According to DD-RSH-CAM, a beryllium atom occupying a zinc lattice site in cubic MgSe4Zn3 [P-43m] (ordered alloy) has a stable dopant charge state q (the only one) of 0.00 e.
According to DD-RSH-CAM, a manganese atom occupying a zinc lattice site in cubic S3SeZn4 [P-43m] (ordered alloy) (remark: this method missed its lab check) has a stable dopant charge state q (the only one) of 0.00 e.
At the DD-RSH-CAM level, a cerium atom occupying a titanium lattice site in rutile O2Ti [P4_2/mnm] (remark: a further charge may be stable; not checked against measurements) shows a stable dopant charge state q (the only one) of 0.00 e.
At the r²SCAN+rVV10 with HSE06 band edges level, a bismuth atom occupying an antimony lattice site in cubic Al4AsSb3 [P-43m] (ordered alloy) shows a stable dopant charge state q (the only one) of 0.00 e.